HSE predicts that triclinic GaAlAu₂SSe₃ (P1, no. 1) (remark: doubtful: it includes the strain energy of another functional's geometry) has a mixing energy relative to Au₂Ga₂SSe₃ and Au₂Al₂SSe₃ in the C2 structure of -1.663 meV/atom.